DFT results

| Crystal | Symmetry | Method | Volume [Å³/atom] |
|---|---|---|---|
| trigonal Hf4PtSe6Te4 | P3m1, trigonal | r2SCAN+rVV10 | 26.8 |